DD-PBE0 on HSE06 geometries predicts that a Ga-on-As antisite next to a B dopant on a Ga site (Ga_{As}–B_{Ga}) in AsGa (charge -1, spin 1/2, about Cs symmetry, nucleus: Ga with 1 Ga at 2.43 Å and 3 As at 2.48 to 2.50 Å, 2.43 Å from the atom with the most spin) has a site spin magnetisation (Voronoi-cell integration) of 0.005 electrons.
DD-PBE0 on HSE06 geometries predicts that Mg on Si's site next to Si on C's site in 4H-SiC (P63mc) (4H polytype, charge +1, spin 1/2, on the hexagonal site of Si and the quasi-cubic site of C, about Cs symmetry, nucleus: Si with 3 Si at 2.30 to 2.47 Å, 2 C at 2.31 to 2.33 Å and 1 Mg at 2.46 Å, part of the defect and with the most spin) (remark: this charge is never the stable one) has a site spin magnetisation (Voronoi-cell integration) of 0.180 electrons.
r2SCAN on HSE06 geometries gives a Ti dopant on an Al site next to a Hf dopant on an Al site (Ti_{Al}–Hf_{Al}) in AlN (charge 0, spin 1, about C1 symmetry, nucleus: Ti with 4 N at 1.99 to 2.11 Å, part of the defect and with the most spin) a site spin magnetisation (Voronoi-cell integration) of 1.194 electrons.
DD-PBE0 on HSE06 geometries gives a Cl dopant on an O site next to an Al dopant on a Zr site (Cl_{O}–Al_{Zr}) in monoclinic O2Zr (P2_1/c, no. 14) (charge -1, spin 1/2, on the O site with 3 Zr at a mean 2.09 Å, about C1 symmetry, nucleus: Zr with 7 O at 2.03 to 2.33 Å, 3.96 Å from the atom with the most spin) a site spin magnetisation (Voronoi-cell integration) of 0.024 electrons.
hybrid DFT (HSE06) predicts that a Sc dopant on a Hf site next to a N dopant on an O site (Sc_{Hf}–N_{O}) in monoclinic HfO2 (P2_1/c, no. 14) (charge -1, spin 1/2, on the O site with 4 Hf at a mean 2.20 Å, about C1 symmetry, nucleus: Sc with 6 O at 2.02 to 2.24 Å and 1 N at 2.53 Å, part of the defect, 2.53 Å from the atom with the most spin) (remark: this charge is never the stable one) has a site spin magnetisation (Voronoi-cell integration) of 0.026 electrons, a PAW-sphere p spin population of the atom of 0.004 electrons and a d contribution to the site's PAW-sphere spin magnetisation of 0.017 electrons.
PBEsol on HSE06 geometries predicts that a vacancy on the Hf sublattice next to a Ti dopant on a Hf site (V_{Hf}–Ti_{Hf}) in HfO4Si (I4_1/amd, no. 141) (charge -1, spin 1/2, about C1 symmetry, nucleus: Si with 4 O at 1.63 Å, 3.41 Å from the atom with the most spin) (remark: this charge is never the stable one) has a site spin magnetisation (Voronoi-cell integration) of 0.000 electrons.
DD-PBE0 on HSE06 geometries gives Ca on Ga's site next to Mn on Ga's site in wurtzite GaN (P63mc) (charge 0, spin 3/2, about Cs symmetry, nucleus: Ga with 4 N at 1.92 to 1.97 Å, 3.23 Å from the atom with the most spin, mean of 2 alike) a site spin magnetisation (Voronoi-cell integration) of 0.013 electrons.
DD-PBE0 on HSE06 geometries predicts that a C dopant on an O site next to a C dopant on an O site (C_{O}–C_{O}) in corundum (Al2O3) (charge +1, spin 1/2, about C1 symmetry, nucleus: Al with 5 O at 1.86 to 1.97 Å and 1 C at 2.04 Å, 2.78 Å from the atom with the most spin) has a site spin magnetisation (Voronoi-cell integration) of 0.046 electrons.
hybrid DFT (HSE06) gives a La dopant on a Zr site next to a F dopant on an O site (La_{Zr}–F_{O}) in HfO4Zr (Pc, no. 7) (polar orthorhombic phase, Hf and Zr in alternate (001) planes, charge +1, spin 1/2, on the O site with 2 Hf and 1 Zr at a mean 2.11 Å, about C1 symmetry, nucleus: La with 7 O at 2.29 to 2.94 Å and 1 F at 2.47 Å, part of the defect, 2.32 Å from the atom with the most spin) (remark: a lower, rearranged state exists) a site spin magnetisation (Voronoi-cell integration) of 0.032 electrons, a PAW-sphere s spin population of the atom of 0.003 electrons, a PAW-sphere p spin population of the atom of 0.019 electrons, a d contribution to the site's PAW-sphere spin magnetisation of 0.008 electrons and a f-orbital spin population in the atom's PAW sphere of 0.004 electrons.
PBEsol on HSE06 geometries gives an Y dopant on a Sn site (Y_{Sn}) in rutile O2Sn (P4_2/mnm, no. 136) (charge 0, spin 1/2, about Cs symmetry, nucleus: Sn with 6 O at 2.06 to 2.08 Å, 4.74 Å from the atom with the most spin, mean of 2 alike) a site spin magnetisation (Voronoi-cell integration) of -0.001 electrons.
r2SCAN on HSE06 geometries predicts that a Fe dopant on a Ga site next to a F dopant on an O site (Fe_{Ga}–F_{O}) in β-Ga2O3 (charge +1, spin 5/2, on the O site with 3 Ga at a mean 1.91 Å and the Ga site with 6 O at a mean 2.00 Å, about C1 symmetry, nucleus: Fe with 5 O at 1.93 to 2.10 Å and 1 F at 2.19 Å, part of the defect and with the most spin) has a site spin magnetisation (Voronoi-cell integration) of 4.196 electrons.
DD-PBE0 on HSE06 geometries gives Se on Si's site next to Se on Si's site in diamond cubic Si (Fd-3m) (charge +1, spin 1/2, about D3d symmetry, nucleus: Se with 3 Si at 2.40 Å, part of the defect, 2.4 Å from the atom with the most spin, mean of 2 alike) (remark: probably depends on the cell's size; sensitive to the k-mesh) a site spin magnetisation (Voronoi-cell integration) of 0.018 electrons.
DD-PBE0 on HSE06 geometries predicts that the Mn interstitial (Mn_{i}) in zinc-blende GeSi (an ordered alloy, charge 0, spin 3/2, about C3v symmetry, nucleus: Mn with 4 Si at 2.43 to 2.53 Å and 6 Ge at 2.77 to 2.86 Å, part of the defect and with the most spin) (remark: the ground state is unsure) has a site spin magnetisation (Voronoi-cell integration) of 3.156 electrons.
hybrid DFT (HSE06) gives an In-vacancy complex (V_{Ge}–In_{Ge}) in Ge (at the measured lattice, charge 0, spin 1/2, about C2h symmetry, nucleus: Ge with 4 Ge at 2.44 to 2.45 Å, 4.13 Å from the atom with the most spin, mean of 4 alike) (remark: probably depends on the cell's size; sensitive to the k-mesh) a site spin magnetisation (Voronoi-cell integration) of 0.019 electrons, a PAW-sphere s spin population of the atom of 0.003 electrons and a PAW-sphere p spin population of the atom of 0.010 electrons.
PBEsol on HSE06 geometries gives P on Si's site next to Ti on Si's site in beta-Si3N4 (P63/m) (charge 0, spin 1/2, about C1 symmetry, nucleus: Si with 4 N at 1.68 to 1.74 Å, 3.13 Å from the atom with the most spin) a site spin magnetisation (Voronoi-cell integration) of 0.004 electrons.
hybrid DFT (HSE06) predicts that a Sc dopant on a Si site (Sc_{Si}) in N2OSi2 (Cmc2_1, no. 36) (charge +1, spin 1, about C1 symmetry, nucleus: Si with 1 O at 1.59 Å and 3 N at 1.70 to 1.73 Å, 4.38 Å from the atom with the most spin) has a site spin magnetisation (Voronoi-cell integration) of -0.005 electrons, a PAW-sphere s spin population of the atom of -0.003 electrons, a PAW-sphere p spin population of the atom of -0.009 electrons and a d contribution to the site's PAW-sphere spin magnetisation of 0.001 electrons.